Calculated properties

formula	space group	method	result
C18H17Cl2NO5	P1, No. 1	r²SCAN+SOC	valence spin splitting 0.00 meV; conduction spin splitting 0.00 meV
Na15SnGe8P	Cmcm, No. 63	r²SCAN+SOC	valence spin splitting 0.00 meV; valence spin splitting coefficient α 0.00 eV Å; conduction spin splitting 0.00 meV; conduction spin splitting coefficient α 0.00 eV Å
C11H12N4	C2/c, No. 15	r²SCAN+SOC	valence spin splitting 0.00 meV; valence spin splitting coefficient α 0.00 eV Å; conduction spin splitting 0.00 meV; conduction spin splitting coefficient α 0.00 eV Å
BaV2TeO8	C2/m, No. 12	r²SCAN+SOC	valence spin splitting 0.00 meV; valence spin splitting coefficient α 0.00 eV Å; conduction spin splitting 0.00 meV; conduction spin splitting coefficient α 0.00 eV Å
YTeO3(NO3)	Cmce	r²SCAN+SOC	valence spin splitting 0.00 meV; valence spin splitting coefficient α 0.00 eV Å; conduction spin splitting 0.00 meV; conduction spin splitting coefficient α 0.00 eV Å
BP2H5	P1, No. 1	r²SCAN+SOC	valence spin splitting 0.00 meV; conduction spin splitting 8 meV
C16H12O5	P-1, No. 2	r²SCAN+SOC	valence spin splitting 0.00 meV; valence spin splitting coefficient α 0.00 eV Å; conduction spin splitting 0.00 meV; conduction spin splitting coefficient α 0.00 eV Å
Rb2ZnGeS4	Fddd, No. 70	r²SCAN+SOC	valence spin splitting 0.00 meV; valence spin splitting coefficient α 0.00 eV Å; conduction spin splitting 0.00 meV; conduction spin splitting coefficient α 0.00 eV Å
rubidium gallium hydride (RbGaH2)	Pnma, No. 62	r²SCAN+SOC	valence spin splitting 0.00 meV; valence spin splitting coefficient α 0.00 eV Å; conduction spin splitting 0.00 meV; conduction spin splitting coefficient α 0.00 eV Å
K2Ca(SO4)2	R-3m, No. 166	r²SCAN+SOC	valence spin splitting 0.00 meV; valence spin splitting coefficient α 0.00 eV Å; conduction spin splitting 0.00 meV; conduction spin splitting coefficient α 0.00 eV Å
CsLaSiSe4	P21	r²SCAN+SOC	valence spin splitting 5 meV; valence spin splitting coefficient α 0.13 eV Å; conduction spin splitting 2 meV
Rb2Zn(H2P2O7)2·2H2O	P-1, No. 2	r²SCAN+SOC	valence spin splitting 0.00 meV; valence spin splitting coefficient α 0.00 eV Å; conduction spin splitting 0.00 meV; conduction spin splitting coefficient α 0.00 eV Å
Na2Sb2(C2O4)F6	C2/c, No. 15	r²SCAN+SOC	valence spin splitting 0.00 meV; valence spin splitting coefficient α 0.00 eV Å; conduction spin splitting 0.00 meV; conduction spin splitting coefficient α 0.00 eV Å
Hf2N2S	P6_3/mmc, No. 194	r²SCAN+SOC	valence spin splitting 0.00 meV; valence spin splitting coefficient α 0.00 eV Å; conduction spin splitting 0.00 meV; conduction spin splitting coefficient α 0.00 eV Å
C12H22N2O3S	Pc, No. 7	r²SCAN+SOC	valence spin splitting 0.00 meV; conduction spin splitting 0.00 meV
C32H30S2	P-1, No. 2	r²SCAN+SOC	valence spin splitting 0.00 meV; valence spin splitting coefficient α 0.00 eV Å; conduction spin splitting 0.00 meV; conduction spin splitting coefficient α 0.00 eV Å
NaHBrCl	Cm	r²SCAN+SOC	valence spin splitting 9 meV; valence spin splitting coefficient α 0.11 eV Å; conduction spin splitting 0.00 meV
calcium palladium fluoride (CaPdF4)	I-4m2, No. 119	r²SCAN+SOC	valence spin splitting 0.00 meV; conduction spin splitting 7 meV
BaZn(TeO3)Cl2	Pnma, No. 62	r²SCAN+SOC	valence spin splitting 0.00 meV; valence spin splitting coefficient α 0.00 eV Å; conduction spin splitting 0.00 meV; conduction spin splitting coefficient α 0.00 eV Å
calcium tantalum oxide (Ca3Ta2O8)	C2/c, No. 15	r²SCAN+SOC	valence spin splitting 0.00 meV; valence spin splitting coefficient α 0.00 eV Å; conduction spin splitting 0.00 meV; conduction spin splitting coefficient α 0.00 eV Å
LiSn(CO3)(PO4)	P2_1/m, No. 11	r²SCAN+SOC	valence spin splitting 0.00 meV; valence spin splitting coefficient α 0.00 eV Å; conduction spin splitting 0.00 meV; conduction spin splitting coefficient α 0.00 eV Å
PdPoBr2	P2_1/m, No. 11	r²SCAN+SOC	valence spin splitting 0.00 meV; valence spin splitting coefficient α 0.00 eV Å; conduction spin splitting 0.00 meV; conduction spin splitting coefficient α 0.00 eV Å
Ag2AsS2	Pc	r²SCAN+SOC	valence spin splitting 0.00 meV; conduction spin splitting 0.00 meV
cesium silver thorium sulfide (Cs2Ag2ThS4)	C2/m, No. 12	r²SCAN+SOC	valence spin splitting 0.00 meV; valence spin splitting coefficient α 0.00 eV Å; conduction spin splitting 0.00 meV; conduction spin splitting coefficient α 0.00 eV Å